HSE06 run on alpha-quartz SiO2 (P3221), interstitial Li (remark: the host may rearrange around Li_i(-1); shallow levels aren't counted) finished: most negative thermodynamically stable charge state = -1 e
r²SCAN+rVV10 with HSE06 band edges run on ottemannite ditin trisulfide (Pnma) finished: p-type pinning level above the valence band edge = -0.06 eV, n-type doping limit (E_CBM − EF) = -0.08 eV
r²SCAN+rVV10 with HSE06 band edges run on HgGa4Sb4Te (R3m), Ga-site vacancy, site 3a at 0 0 0.2, in the growth that favours it most finished: defect formation energy at mid-gap = 1.80 eV
r²SCAN with HSE06 band edges run on sodium ditellurite (C2/c), Te-site vacancy, site 8f at 0.06 0.5 0.18, in the growth that favours it most finished: defect formation energy at mid-gap = 1.34 eV
r²SCAN with HSE06 band edges run on praseodymium oxytelluride (I4/mmm), F substitutional on Te, in the growth that favours it most finished: defect formation energy at mid-gap = 0.13 eV
r²SCAN+rVV10 with HSE06 band edges run on TeSe5 (C2), Br substitutional on Se, site 4c at 0.11 0.61 0.34 finished: ZPL (h⁺ capture at q = 0) = 0.71 eV, Franck–Condon shift for hole capture at charge 0 = 0.36 eV, average phonon energy for hole capture in charge state 0 = 8 meV, lower bound on the Huang–Rhys factor S for hole capture in charge state 0 = 44.2, classical nonradiative hole-trapping barrier (defect charge 0 before capture) = 0.09 eV, luminescence peak if a centre of charge 0 captures a hole radiatively = 0.35 eV
r2SCAN run on Co2B (I4/mcm), dilute V solute on Co's site finished: enthalpy of solution at saturation = 0.86 eV, change in volume on solute incorporation = 2.3 Å³ per solute atom, impurity moment μ_imp = 0.3 μB
r2SCAN run on sillenite Bi12GeO20 (310) surface, Bi (out of Bi2O3) termination above half a plane of O, 3 O, half a plane of O, O, BiO3 (out of Bi2O3) and BiO finished: outward relaxation of surface Bi atoms relative to the slab center = -0.09 angstrom
r²SCAN+rVV10 run on NaSbAt4 (C2/m) finished: calculated monolayer bandgap Eg = 1.56 eV, calculated monolayer bandgap with SOC = 0.85 eV
r2SCAN run on K3ZnH5 (110) surface (I4/mcm), half a plane of K2H2 termination above K, from the bulk band edges finished: CBM depth below vacuum = 0.17 eV
r²SCAN with HSE06 band edges run on benitoite-type KMgP3O9, K on the Mg site (remark: further charges may be stable) finished: luminescence band width at 300 K for capture of an electron by the defect with charge 0 = 0.85 eV
r2SCAN run on stannite AZTS (110) surface, half a plane of Ag2S2 termination above ZnSnS2, from the bulk band edges finished: ionization potential = 6.15 eV
r2SCAN run on CaSc2O4 (Pnma) finished: E_hull = 0.0 meV atom⁻¹, energy of cohesion = 6.76 eV per atom, density = 3.92 g/cm³ [observed: density = 3.89 g/cm³]
r²SCAN+rVV10 with HSE06 band edges run on TaI2Cl3 (P-1), Cl self-interstitial finished: ZPL (h⁺ capture at q = -1) = 1.62 eV, Franck–Condon shift for hole capture at charge -1 = 0.31 eV, average phonon energy for hole capture in charge state -1 = 23 meV, lower bound on the Huang–Rhys factor S for hole capture in charge state -1 = 13.8, classical nonradiative hole-trapping barrier (defect charge -1 before capture) = 1.38 eV, luminescence peak if a centre of charge -1 captures a hole radiatively = 1.31 eV
r2SCAN run on AlB2-type tantalum diboride (P6/mmm), dilute C substitutional on B (remark: with a chemical potential of -0.46 eV for the replaced atom) finished: impurity solution energy relative to its pure element = 2.59 eV
r²SCAN with HSE06 band edges run on Sc4C3 (I-43d), P substitutional on C, in the growth that favours it most (remark: further charges may be stable) finished: defect formation energy at mid-gap = 1.50 eV